{"compound": "HfNi₃", "space_group": "P6₃/mmc, #194", "method": "r2SCAN meta-GGA", "absorption of a small sphere in water (400 to 700 nm) [μm²/μm³]": 11, "absorption of a small sphere in water (700 to 1350 nm) [μm²/μm³]": 2.6}